Computed values

hexagonal close-packed Rh | DFT (PBE) (remark: without LO-TO splitting) | top optical phonon 236 cm⁻¹
Al3PAsSb (space group P3m1), +2% uniaxial strain along [11-20], other dimensions held | PBE0 | computed smallest direct gap 1.783 eV
ordered Hf0.5Ti0.5WO4 (space group P2/m), +2.4% biaxial strain in the (001) plane | DFT (PBE) | computed band gap 0.00 eV
ordered In0.5Al0.5Sb (space group P-4m2) | PET-OMat-S+D3(BJ) (machine-learned potential) | energy of formation -0.03 eV per atom